Calculated properties

Formula; System; Theory; Remark; Segregation energy relative to a substitutional site in bulk Mo (negative = favorable segregation) [eV]
Al at the Σ5 (210)/[001] symmetric tilt GB in body-centred cubic Mo; Mo substitutional site, 0.5 Å off the boundary plane, 1 solute/0.89 nm²; r2SCAN; this method missed its lab check; -0.26